Computed values

Zr6IrSb2 in P31m, neutral Zr interstitial, 27-atom cell, from the pure elements | DFT-PBEsol | formation energy: 4.75 eV
tetragonal ScZrTaO$_{6}$ in P4$_{2}$nm, neutral Va$_{\mathrm{Ta}}$, 36-atom cell, from the pure elements | SevenNet-0 (machine-learned potential) | formation energy: 17.56 eV
monoclinic Ti$_{6}$N$_{5}$ in C2/m, neutral Va$_{\mathrm{N}}$ (site 1 of 3), 33-atom cell, N-rich | PET-OMat-S (machine-learned potential) | formation energy: 3.37 eV
hexagonal FeNi$_{2}$ in P$\bar{6}$2m, neutral H$_{\mathrm{i}}$, 27-atom cell, Fe-rich | DFT-PBEsol | formation energy: -0.10 eV
Ba2PdAu3Ga4 in P-4m2, neutral Ga vacancy (site 1 of 3), 30-atom cell, from the pure elements | PET-OMAD-S (machine-learned potential) | formation energy: 0.99 eV
TiTaCo3Cu in R3m, neutral Ti-on-Ta antisite, 24-atom cell, from the pure elements | AM05 (remark: doubtful: it includes the strain energy of another functional's geometry) | formation energy: -0.16 eV
TaFePt14 in P4/mmm, neutral Fe-on-Pt antisite (site 3 of 5), 32-atom cell, from the pure elements | DFT-PBEsol | formation energy: -0.17 eV
monoclinic Ge$_{7}$S$_{2}$Se$_{2}$Te$_{3}$ in Cm, neutral Va$_{\mathrm{Se}}$ (site 1 of 2), 56-atom cell, from the pure elements | DFT-r2SCAN | formation energy: 2.28 eV
Pd14FeNb in P4/mmm, No. 123, neutral palladium-site vacancy (V(Pd)) (site 3 of 5), supercell size: 32 atoms, reference: pure elements | r²SCAN+rVV10 | formation energy: 1.82 eV
tetragonal TiPt$_{6}$Ga in P4/mmm, neutral He$_{\mathrm{i}}$, 32-atom cell, from the pure elements | r²SCAN+SOC (remark: doubtful: it includes the strain energy of another functional's geometry) | formation energy: 4.04 eV
Zr$_{4}$SnSe$_{10}$, neutral Va$_{\mathrm{Se}}$ (site 1 of 5) in a sheet, 30-atom cell, from the pure elements | DFT-r2SCAN | formation energy: 2.77 eV
Ga3AlP3Sb in Pmm2, neutral P interstitial, 32-atom cell, from the pure elements | PET-OMat-S+D3(BJ) (machine-learned potential) | formation energy: 2.40 eV
orthorhombic ordered In$_{0.4}$Al$_{0.6}$P$_{0.4}$As$_{0.6}$ in Imm2, neutral Al$_{\mathrm{P}}$ (next to 4 Al), 30-atom cell, from the pure elements | DFT-HSE06 (remark: doubtful: it includes the strain energy of another functional's geometry) | formation energy: 4.10 eV
orthorhombic Rh$_{4}$Sn$_{5}$ in Fmmm, neutral Sn$_{\mathrm{Rh}}$ (site 3 of 3), 36-atom cell, Rh-rich | DFT-PBEsol | formation energy: 2.67 eV
Ga4PAs3 in Pm, neutral As interstitial, 32-atom cell, from the pure elements | DFT-HSE06 (remark: doubtful: it includes the strain energy of another functional's geometry) | formation energy: 4.68 eV
monoclinic La$_{2}$Ag$_{2}$Sn$_{3}$ in P2$_{1}$/m, neutral Va$_{\mathrm{La}}$ (12-fold site), 28-atom cell, from the pure elements | DFT-r2SCAN | formation energy: 3.52 eV